Simulation summary

* AlLiO4Ti (P4_322, tetragonal): r2SCANh atomic volume 9.7 Å^3/atom
* ErPt2 Laves phase(211) surface: r2SCAN meta-GGA electron work function 4.08 eV
* Pt3Rb4S5 (Fmmm, orthorhombic): r2SCAN meta-GGA compression modulus 32 GPa
* CuPrRaS3 (Pnma, orthorhombic): r2SCAN+rVV10 heat of formation -1.88 eV atom⁻¹
* Cd2LaNaS2Te2 (R-3m, rhombohedral): r2SCAN+rVV10 theoretical band-gap energy 2.06 eV
* zinc-blende SZn (F-43m, cubic): r2SCAN meta-GGA crystal density 4.13 g/cm3, E_compound − E_competing phases -601 meV per atom, cohesive energy 3.18 eV atom⁻¹ [lab value: density = 4.08 g/cm³ (cubic), cohesive energy = 3.11 eV per atom (zincblende)]
* B4NbSc (P6/mmm, hexagonal): r2SCAN meta-GGA heat of formation -0.95 eV atom⁻¹
* ordered Mg0.2Cd0.8O (C2/m, monoclinic): HSE06 hybrid DFT atomic volume 12.3 Å^3/atom
* Ge2O3Rb2 (I2_13, cubic): r2SCAN+rVV10 atomic volume 19.8 Å^3/atom
* AlCoO3 (R-3, rhombohedral), temperature: 300, grain: 20: r2SCAN meta-GGA lattice contribution to the thermal conductivity at 300 K, maximized over direction (Boltzmann equation, r2SCAN functional) 43.91 W m⁻¹ K⁻¹, Tr(κ_L)/3 of the isotopically pure material at 300 K (BTE, r2SCAN functional) 43.25 W m⁻¹ K⁻¹, 4-phonon to total scattering rate ratio for heat-carrying modes (phonon BTE, r2SCAN, 300 K) 1.8 %, phonon MFP at 50% of cumulative κ_L at 300 K from the Boltzmann transport equation with r2SCAN 84.1 nm, κ_L along a at 300 K (BTE, r2SCAN) 43.91 W m⁻¹ K⁻¹, r2SCAN lattice thermal conductivity κ_L in the b direction at 300 K from the phonon Boltzmann equation 43.91 W m⁻¹ K⁻¹
* Ge5SSeTe3 (R3m, rhombohedral): r2SCAN+rVV10 crystal density 5.72 g/cm3, E_compound − E_competing phases 70 meV per atom, cohesive energy 3.42 eV atom⁻¹
* cubic GeTe: HSE06 with spin-orbit coupling where it matters, averaged at 300 K, over all directions direction-averaged hole mass from HSE06 0.04 m₀ [lab value: GeTe (R3m): hole mass = 0.3 m_e (2e+20 carriers per cm³, density-of-states)]